HgCd₆S₇ (R3m) by HSE06 → volumetric mass density 5.090 g/cm3, mean NN distance 2.552 Å, unit-cell edge length a 4.172 Å, lattice parameter c 71.39 Å, mean Hg-site bond distance (CN = 4) 2.562 Å
Ru₃IrCo₃ (R3m) by PBEsol → volumetric mass density 12.91 g/cm3, mean NN distance 2.525 Å, unit-cell edge length a 2.615 Å, lattice parameter c 43.80 Å, mean Ir-site bond distance (CN = 12) 2.652 Å
Nb₃CrAl₂Si₂ (P3m1) by PBEsol → volumetric mass density 5.554 g/cm3, mean NN distance 2.469 Å, unit-cell edge length a 3.416 Å, lattice parameter c 13.04 Å, mean Si-site bond distance (CN = 6) 2.420 Å
Au₃PSSe₃ (Cm) by PBEsol → volumetric mass density 8.212 g/cm3, mean NN distance 2.296 Å, unit-cell edge length a 8.805 Å, b lattice parameter 7.908 Å, lattice parameter c 6.745 Å, angle β between the conventional lattice vectors a and c 129.9 °
Ca₃NiN₂O (P4/mmm) by r2SCAN (remark: not the ground state) → volumetric mass density 3.538 g/cm3, mean NN distance 2.117 Å, unit-cell edge length a 3.517 Å, lattice parameter c 8.457 Å, avg. 1NN shell distance (Ca site) 2.472 Å
Cs2TaOBr5 (I4mm) by HSE06 → volumetric mass density 4.380 g/cm3, mean NN distance 2.682 Å, unit-cell edge length a 7.567 Å, lattice parameter c 11.42 Å, avg. 1NN shell distance (Br site) 2.618 Å
cubic CaSiO₃ perovskite, (001)-plane biaxial strain: -0.75% by HSE06 → volumetric mass density 4.275 g/cm3, mean NN distance 1.923 Å, shortest Ca–X distance (X in the first shell) 2.505 Å, longest center-to-vertex distance in the Ca coordination polyhedron 2.523 Å, relative change in the (001) interplanar spacing 0.675 %; vs experiment: unstrained CaSiO3 (cubic perovskite, Pm-3m): density 4.2 g/cm³ (298 K)
Ti6C5N (C2/m) by r2SCAN → volumetric mass density 4.974 g/cm3, mean NN distance 2.157 Å, unit-cell edge length a 5.287 Å, b lattice parameter 9.155 Å, lattice parameter c 5.286 Å, angle β between the conventional lattice vectors a and c 109.5 °
Au5Al (Pmmn) by r2SCAN → volumetric mass density 16.43 g/cm3, mean NN distance 2.698 Å, unit-cell edge length a 2.977 Å, b lattice parameter 10.30 Å, lattice parameter c 6.672 Å, mean Au-site bond distance (CN = 12) 2.920 Å
Zn₃Pt₂Ga₄ (C2/m) by r2SCAN → volumetric mass density 10.05 g/cm3, mean NN distance 2.578 Å, unit-cell edge length a 7.765 Å, b lattice parameter 4.479 Å, lattice parameter c 8.635 Å, angle β between the conventional lattice vectors a and c 107.8 °
CuSiNS (R3m) by r2SCAN → volumetric mass density 2.932 g/cm3, mean NN distance 1.750 Å, unit-cell edge length a 3.803 Å, lattice parameter c 18.68 Å, avg. 1NN shell distance (Si site) 1.558 Å
AgCuMgSiS₄ (I4̄) by HSE06 → volumetric mass density 3.609 g/cm3, mean NN distance 2.253 Å, unit-cell edge length a 5.471 Å, lattice parameter c 10.82 Å, mean Mg-site bond distance (CN = 4) 2.483 Å
MoNi₇ (Fm3̄m), (001)-plane biaxial strain: -3% by r2SCAN → volumetric mass density 9.705 g/cm3, mean NN distance 2.429 Å, shortest Mo–X distance (X in the first shell) 2.429 Å, longest center-to-vertex distance in the Mo coordination polyhedron 2.515 Å, relative change in the (001) interplanar spacing 3.795 %
Hf₂ZrGeSe₈ (Cmmm) by r2SCAN → volumetric mass density 6.199 g/cm3, mean NN distance 2.611 Å, unit-cell edge length a 8.838 Å, b lattice parameter 8.992 Å, lattice parameter c 7.770 Å, mean Se-site bond distance (CN = 3) 2.647 Å
Zn₂InAs₂ (I4/mmm) by r2SCAN → volumetric mass density 6.115 g/cm3, mean NN distance 2.699 Å, unit-cell edge length a 3.894 Å, lattice parameter c 14.17 Å, mean As-site bond distance (CN = 4) 2.535 Å
PbHgSe2 (P4/mmm) by r2SCAN → volumetric mass density 8.694 g/cm3, mean NN distance 2.912 Å, unit-cell edge length a 4.061 Å, lattice parameter c 13.11 Å, mean Se-site bond distance (CN = 10) 3.325 Å
TlFeH6 (R-3) by r2SCAN (remark: not the ground state) → volumetric mass density 5.770 g/cm3, mean NN distance 1.660 Å, unit-cell edge length a 4.692 Å, lattice parameter c 12.06 Å, mean H-site bond distance (CN = 2) 1.823 Å
CuSnS3 (R-3) by r2SCAN+D3(BJ) → volumetric mass density 4.475 g/cm3, mean NN distance 2.256 Å, unit-cell edge length a 6.222 Å, lattice parameter c 18.49 Å, mean Cu-site bond distance (CN = 3) 2.181 Å
Sc₈Ru₂ZnCd (I4/mmm) by PBEsol → volumetric mass density 5.082 g/cm3, mean NN distance 2.841 Å, unit-cell edge length a 4.522 Å, lattice parameter c 23.64 Å, mean Cd-site bond distance (CN = 8) 2.958 Å
Pd₂AuIn (P4₂/mmc) by r2SCAN → volumetric mass density 12.95 g/cm3, mean NN distance 2.785 Å, unit-cell edge length a 6.665 Å, lattice parameter c 6.058 Å, mean In-site bond distance (CN = 14) 2.976 Å
Ag₅Zn₃ (Cmmm) by PBEsol → volumetric mass density 9.783 g/cm3, mean NN distance 2.717 Å, unit-cell edge length a 7.432 Å, b lattice parameter 8.271 Å, lattice parameter c 4.061 Å, mean Ag-site bond distance (CN = 12) 2.815 Å
CH₄ (I4̄3m), under 1 GPa by HSE06+D3 → volumetric mass density 0.666 g/cm3, mean NN distance 1.087 Å
PbSnO₃ (R3̄c), under 6 GPa by r2SCAN → volumetric mass density 9.512 g/cm3, mean NN distance 2.138 Å, closest interatomic contact involving lead 2.524 Å; vs experiment: PbSnO3 (phase not stated) at ambient pressure: density 8.1 g/cm³
Y₂AlInN₄ (Cmmm) by HSE06 → volumetric mass density 6.072 g/cm3, mean NN distance 2.184 Å, unit-cell edge length a 6.648 Å, b lattice parameter 9.261 Å, lattice parameter c 3.337 Å, mean Al-site bond distance (CN = 6) 2.265 Å